elementary step Rh(CH2CHCH2)(CO)2* → Rh(CH2CHCH2)(CO)* + CO* over Rh(211) in the presence of 7.5 preadsorbed NH species per nm², in-plane cell area 1.07 nm²
functional: r²SCAN+rVV10//rev-vdW-DF2
remark: the same calculation in rev-vdW-DF2 missed its lab check on clean surfaces' barriers; the layer rearranges into a higher form than its reference, and a lower one may exist; an earlier saddle may be higher; the slab's lower magnetic state isn't used
forward activation barrier from the adsorbed reactant: 0.06 eV
apparent activation barrier, referenced to the gas-phase reactant: -2.65 eV
ΔEa,app (covered − clean), with gas-phase reference states: 2.12 eV

the reaction Ru(CH2CHCHCH2)(PhEt)* → Ru(cyclo[C(CHCH3)CHCHCHCHCH])(CH2CHCHCH2)* + H* on Ru(0001) precovered with 0.6 PhEt per nm², 1.59 nm² cell, PhEt: ethylbenzene
functional: RPBE//rev-vdW-DF2
remark: a bond is so stretched that an adsorbate may be little more than its pieces; the barrier may be far too high, as the path may not begin at the reactant's lowest pose
forward activation barrier from the adsorbed reactant: 1.14 eV